{"compound": "Mo₅NbTa₆", "space_group": "Immm, orthorhombic", "method": "MACE-MPA-0 (machine-learned potential)", "formation energy [eV per atom]": -0.15}
{"compound": "Au₂InSb", "space_group": "P4/mmm, tetragonal", "method": "rMS-RPBEl", "volume [Å³ per atom]": 22.8}